Within SCAN0, AgSe<sub>8</sub>Y<sub>5</sub> in I-4 is found to have a theoretical minimum direct energy gap of 3.575 eV.
Within HSE06 hybrid DFT, Na<sub>3</sub>Se<sub>4</sub>V in Immm is found to have a theoretical minimum direct energy gap of 2.194 eV.